## AuAg₈ (110) (I4/mmm, No. 139), 6.1 Å thick film
PET-OMat-S (machine-learned potential) results
surface energy σ: 0.82 J/m^2

## FeRh2Ge (I4/mmm), (100) surface, 7.9 Å film
MACE-MPA-0 (machine-learned potential) results
surface energy σ: 1.71 J/m^2

## CsRb₄I₅ (001) (Immm, No. 71), 13.0 Å thick film
PBEsol results
surface energy σ: 0.17 J/m^2

## La3RuTe (C2/m), (010) surface, 6.5 Å film
r2SCAN results
surface energy σ: 0.85 J/m^2

## Ag2In (Pnma), (010) surface, 8.4 Å film
HISS results
remark: doubtful: it includes the strain energy of another functional's geometry
surface energy σ: 0.82 J/m^2

## FrLuS2 (R-3m), (11-20) surface, 7.9 Å film
HSE06 results
surface energy σ: 0.44 J/m^2

## IrAuSn₄ (101) (P4/mmm, No. 123), 11.3 Å thick film
HISS results
remark: doubtful: it includes the strain energy of another functional's geometry
surface energy σ: 0.61 J/m^2

## half-Heusler YbPtSb (110), 11.5 Å thick film
PBEsol results
surface energy σ: 1.04 J/m^2

## SrMgLaIn (F-43m), (110) surface, 5.6 Å film
PBEsol results
surface energy σ: 0.63 J/m^2

## AgSbSe (010) (Pnma, No. 62), 8.6 Å thick film
HISS+SOC results
remark: doubtful: it includes the strain energy of another functional's geometry
surface energy σ: 0.44 J/m^2

## HfTi2N2 (Immm), (010) surface, 4.1 Å film
r²SCAN+SOC results
remark: doubtful: it includes the strain energy of another functional's geometry
surface energy σ: 2.02 J/m^2

## Sb₄Se₃Te₃ (010) (Immm, No. 71), 9.1 Å thick film
BLYP results
remark: doubtful: it includes the strain energy of another functional's geometry
surface energy σ: 0.03 J/m^2

## MoSi2-type Au₂Al (100), 10.0 Å thick film
HSE06 results
remark: doubtful: it includes the strain energy of another functional's geometry
surface energy σ: 1.26 J/m^2

## SrPtIn₄ (110) (Cmcm, No. 63), 8.8 Å thick film
PET-OMat-S (machine-learned potential) results
surface energy σ: 0.61 J/m^2

## Cr2Ta2C3 (C2/m), (110) surface, 8.6 Å film
r2SCAN results
surface energy σ: 3.29 J/m^2

## BaCa₆ (10-10) (R-3, No. 148), 4.7 Å thick film
optPBE-vdW results
remark: doubtful: it includes the strain energy of another functional's geometry
surface energy σ: 0.52 J/m^2

## ZnWN₂ (11-20) (P6₃/mmc, No. 194), 7.2 Å thick film
PET-OMat-S (machine-learned potential) results
surface energy σ: 1.99 J/m^2

## Y₂TeS (11-20) (R3m, No. 160), 5.9 Å thick film
HSE06 results
remark: doubtful: it includes the strain energy of another functional's geometry
surface energy σ: 0.95 J/m^2

## BaIn₄Ge₂ (001) (P4₂/mnm, No. 136), 8.9 Å thick film
PET-OMat-S (machine-learned potential) results
surface energy σ: 0.37 J/m^2

## NaLiBe₂As₂ (11-20) (P-3m1, No. 164), 7.6 Å thick film
LDA results
remark: doubtful: it includes the strain energy of another functional's geometry
surface energy σ: 0.74 J/m^2

## Ni₃Au₂CuSn₆ (10-10) (P-31m, No. 162), 18.3 Å thick film
N12 results
remark: doubtful: it includes the strain energy of another functional's geometry
surface energy σ: 0.97 J/m^2

## Sb2O3 (Pccn), (001) surface, 10.8 Å film
r²SCAN+D3(BJ) results
remark: doubtful: it includes the strain energy of another functional's geometry
surface energy σ: 0.98 J/m^2

## CaCu2Zn2 (I4/mmm), (100) surface, 8.2 Å film
BLYP results
remark: doubtful: it includes the strain energy of another functional's geometry
surface energy σ: 0.93 J/m^2

## CaInO₂Cl (100) (C2/m, No. 12), 21.6 Å thick film
MACE-MPA-0+D3(BJ) (machine-learned potential) results
surface energy σ: 0.84 J/m^2